Computed values

HfZrTiPd2Ni2As4 [Pm, no. 6] | hybrid DFT (HSE06) (remark: doubtful: it includes the strain energy of another functional's geometry) | energy of mixing from Zr2TiPd2Ni2As4 and Hf2TiPd2Ni2As4 in the Pm structure: -0.160 meV/atom